DFT results

Ni6ZnAl8 (R-3), Cd_Al (11-fold site), substituted fraction x = 1/16 | r2SCAN | substitution energy: 1.56 eV
TaMo3CN3 (P3m1), Si substituting for C, 1 in 4 | r2SCAN | substitution energy: 2.95 eV
WAl5 (P6_322), Rh_W, substituted fraction x = 1/8 | HSE06 (remark: doubtful) | substitution energy: -1.08 eV
Pt4PdNi3Ge8 (Cm), Co_Ni (site 3 of 3), substituted fraction x = 1/6 | SOGGA (remark: doubtful: it includes the strain energy of another functional's geometry) | substitution energy: -0.06 eV
RuN2 (Pnnm), W_Ru, substituted fraction x = 1/8 | PET-OMat-S (machine-learned potential) | substitution energy: -0.57 eV
YCu4 (Fmmm), Sc_Y, substituted fraction x = 1/6 | r2SCAN | substitution energy: 0.11 eV
Mg3Cd3S4Te2 (P3m1), Sb_Te (next to 3 Cd and 1 Mg), substituted fraction x = 1/8 | r2SCAN | substitution energy: 1.51 eV
PtTa2Se6, Mo_Ta in a sheet, substituted fraction x = 1/6 | HSE06 | substitution energy: 1.70 eV
chalcopyrite AgInSe2, Re_Ag, substituted fraction x = 1/10 | r2SCAN+D3(BJ) (remark: doubtful) | substitution energy: 3.94 eV
Cs2VF6 (Fm-3m), Cr_V, substituted fraction x = 1/4 | PBEsol | substitution energy: 1.37 eV
Nb2C (P-3m1), Sr_Nb, substituted fraction x = 1/18 | LDA (remark: doubtful: it includes the strain energy of another functional's geometry) | substitution energy: 4.10 eV
Pb6S5Se (Pmmm), As_S (site 3 of 3), substituted fraction x = 1/10 | PBEsol | substitution energy: 1.65 eV
WNi7 (P-6m2), Fe_Ni (site 2 of 3), substituted fraction x = 1/21 | r2SCAN (remark: doubtful: it includes the strain energy of another functional's geometry) | substitution energy: 0.19 eV
BaTaRuAs2 (I-4m2), Ga_As, substituted fraction x = 1/10 | MS0 (remark: doubtful: it includes the strain energy of another functional's geometry) | substitution energy: 1.25 eV
ScCuGa2 (P4/mmm), Nb_Sc, substituted fraction x = 1/8 | PBEsol | substitution energy: 0.40 eV
Cu2GeTe3 (Cc), Bi_Ge, substituted fraction x = 1/6 | PBEsol | substitution energy: 0.45 eV